DFT results

[r2SCAN] 4H-SiC (space group P63mc), started as P63mc (form 1): structural energy difference relative to the P3m1 form = -0.06 meV per atom